{"formula": "Ag₂CdS₂Se₂Sn", "sg": "Fmm2, no. 42", "xc": "r²SCAN+rVV10", "electric field gradient V_zz at Ag [×10²¹ V/m²]": 4.64, "EFG asymmetry parameter η at the Ag site": 0.37, "electric field gradient V_zz at Cd [×10²¹ V/m²]": 3.83, "EFG asymmetry parameter η at the Cd site": 0.62, "electric field gradient V_zz at Sn [×10²¹ V/m²]": -1.10, "EFG asymmetry parameter η at the Sn site": 0.06}
{"formula": "Cs2Ce2CrSe6", "sg": "C2/m", "xc": "r²SCAN+rVV10", "electric field gradient V_zz at Cs [×10²¹ V/m²]": -12.6, "EFG asymmetry parameter η at the Cs site": 0.21, "Cs quadrupolar coupling magnitude [MHz]": 1.04, "highest ν_NQR(Cs) [MHz]": 0.223, "electric field gradient V_zz at Cr [×10²¹ V/m²]": -1.09, "EFG asymmetry parameter η at the Cr site": 0.39}
{"formula": "BaCrLaO₆Ti", "sg": "F-43m, no. 216", "xc": "r²SCAN+U", "electric field gradient V_zz at Ti [×10²¹ V/m²]": -0.028, "EFG asymmetry parameter η at the Ti site": 0.00, "Ti quadrupolar coupling magnitude [MHz]": 0.168, "highest ν_NQR(Ti) [MHz]": 0.036, "electric field gradient V_zz at O [×10²¹ V/m²]": -4.09, "EFG asymmetry parameter η at the O site": 0.62}
{"formula": "H₂NpO₆P₂", "sg": "C2/m, no. 12", "xc": "r²SCAN+rVV10", "electric field gradient V_zz at H [×10²¹ V/m²]": 1.72, "EFG asymmetry parameter η at the H site": 0.00, "H quadrupolar coupling magnitude [MHz]": 0.119, "highest ν_NQR(H) [MHz]": 0.089, "electric field gradient V_zz at P [×10²¹ V/m²]": -2.63, "EFG asymmetry parameter η at the P site": 0.02}
{"formula": "Cu2C5NH4SCl", "sg": "Pc", "xc": "DFT-r2SCAN", "electric field gradient V_zz at N [×10²¹ V/m²]": -6.08, "EFG asymmetry parameter η at the N site": 0.05, "N quadrupolar coupling magnitude [MHz]": 3.00, "highest ν_NQR(N) [MHz]": 2.29, "electric field gradient V_zz at S [×10²¹ V/m²]": 17.1, "EFG asymmetry parameter η at the S site": 0.38}
{"formula": "AlFe₄Y", "sg": "F-43m, no. 216", "xc": "DFT-r2SCAN", "electric field gradient V_zz at Y [×10²¹ V/m²]": 0.00, "electric field gradient V_zz at Fe [×10²¹ V/m²]": -7.99, "EFG asymmetry parameter η at the Fe site": 0.00, "electric field gradient V_zz at Al [×10²¹ V/m²]": 0.00}
{"formula": "La3GaAl3", "sg": "C2/m", "xc": "DFT-r2SCAN", "electric field gradient V_zz at Ga [×10²¹ V/m²]": -2.60, "EFG asymmetry parameter η at the Ga site": 0.92, "Ga quadrupolar coupling magnitude [MHz]": 10.7, "highest ν_NQR(Ga) [MHz]": 6.09}
{"formula": "Cl₄CuLiTl₂", "sg": "Fddd, no. 70", "xc": "r²SCAN+rVV10", "electric field gradient V_zz at Li [×10²¹ V/m²]": -0.022, "EFG asymmetry parameter η at the Li site": 0.78, "Li quadrupolar coupling magnitude [MHz]": 0.022, "highest ν_NQR(Li) [MHz]": 0.012, "electric field gradient V_zz at Tl [×10²¹ V/m²]": -3.42, "EFG asymmetry parameter η at the Tl site": 0.56}
{"formula": "yellow-phase I₃RbSn", "sg": "Pnma, no. 62", "xc": "r²SCAN+rVV10", "electric field gradient V_zz at Rb [×10²¹ V/m²]": 1.18, "EFG asymmetry parameter η at the Rb site": 0.35, "Rb quadrupolar coupling magnitude [MHz]": 3.81, "highest ν_NQR(Rb) [MHz]": 1.94, "electric field gradient V_zz at Sn [×10²¹ V/m²]": -4.79, "EFG asymmetry parameter η at the Sn site": 0.35}
{"formula": "Nb₂Te", "sg": "P4/nmm, no. 129", "xc": "r²SCAN+rVV10", "electric field gradient V_zz at Te [×10²¹ V/m²]": 0.92, "EFG asymmetry parameter η at the Te site": 0.00}
{"formula": "AuSCl5", "sg": "P21/c", "xc": "r²SCAN+rVV10", "electric field gradient V_zz at S [×10²¹ V/m²]": -22.1, "EFG asymmetry parameter η at the S site": 0.50, "S quadrupolar coupling magnitude [MHz]": 37.0, "highest ν_NQR(S) [MHz]": 19.3}
{"formula": "NiV3(PO4)6", "sg": "P1", "xc": "r²SCAN+U", "electric field gradient V_zz at Ni [×10²¹ V/m²]": -9.87, "EFG asymmetry parameter η at the Ni site": 0.01, "Ni quadrupolar coupling magnitude [MHz]": 38.7, "highest ν_NQR(Ni) [MHz]": 19.3}
{"formula": "AlCoMnSi", "sg": "Pmmm, no. 47", "xc": "DFT-r2SCAN", "electric field gradient V_zz at Mn [×10²¹ V/m²]": -0.56, "EFG asymmetry parameter η at the Mn site": 0.71, "Mn quadrupolar coupling magnitude [MHz]": 4.45, "highest ν_NQR(Mn) [MHz]": 1.24, "electric field gradient V_zz at Co [×10²¹ V/m²]": -1.65, "EFG asymmetry parameter η at the Co site": 0.25}
{"formula": "Al₃MnY₂", "sg": "P6₃/mmc, no. 194", "xc": "DFT-r2SCAN", "electric field gradient V_zz at Al [×10²¹ V/m²]": -1.62, "EFG asymmetry parameter η at the Al site": 0.45, "Al quadrupolar coupling magnitude [MHz]": 5.75, "highest ν_NQR(Al) [MHz]": 1.66}
{"formula": "CaCl₆TlY", "sg": "P-31c, no. 163", "xc": "r²SCAN+rVV10", "electric field gradient V_zz at Tl [×10²¹ V/m²]": 0.76, "EFG asymmetry parameter η at the Tl site": 0.00, "electric field gradient V_zz at Ca [×10²¹ V/m²]": 0.35, "EFG asymmetry parameter η at the Ca site": 0.00, "Ca quadrupolar coupling magnitude [MHz]": 0.350, "highest ν_NQR(Ca) [MHz]": 0.075}
{"formula": "Ce₃HfK₄Se₈", "sg": "R-3m, no. 166", "xc": "r²SCAN+rVV10", "electric field gradient V_zz at Hf [×10²¹ V/m²]": -5.02, "EFG asymmetry parameter η at the Hf site": 0.00, "Hf quadrupolar coupling magnitude [MHz]": 409, "highest ν_NQR(Hf) [MHz]": 87.6}